## Ru(0001)-(2×2) with 0.25 ML of O in hcp sites, I atom (bonded to Ti, and to Ru of the surface) of intact adsorbed TiI4, coverage 0.99 per nm²
PBEsol ΔSCF on r²SCAN+rVV10 geometries results
remark: its lab check passed, but had no case like this; partly dissociated, with a bond stretched by over 18%; at best metastable, as a reacted form is lower; a bond of the surface opens
binding energy of the I 3d5/2 photoemission line (zero at the Fermi level, calibrated using one measured line): 619.42 eV

## hydroxylated α-cristobalite SiO2(101) (single silanols, 4.9 OH/nm²), I atom (in HHfI2S; bonded to Hf; one of 2 alike) of the adsorbed product of the step O-HfI3* + H2S → O-HfI2(SH)* + HI (earlier: HfI4 binds at O-H and loses I as HI), coverage 0.61 per nm²
r²SCAN ΔSCF on r²SCAN+rVV10 geometries results
remark: its lab check passed, but had no case like this; the product may have lower forms
I 3d5/2 core-level binding energy (CLBE, from the surface's pre-adsorption vacuum level, aligned to one measured peak): 625.19 eV